Computed values

β-Ga2O3 (C2/m), Cl on O's site next to Li on Ga's site by PBE0 (remark: the host may rearrange around Cl_O–Li_Ga(+2)) -> pairing energy (isolated defects minus complex) for Cl_O[+] + Li_Ga[+] -> (Cl_O-Li_Ga)[2+] 0.83 eV
angelellite (Fe4O3(AsO4)2), (1-11) facet, O-terminated, with FeO beneath by r²SCAN+U -> occupied surface-state energy relative to the VBM 0.13 eV, mean in-plane tensile surface stress 0.2 N/m